KLaHg2Cl8 in No. 2 was studied in r2SCAN+rVV10, where its V/N equals 30 Å³/atom.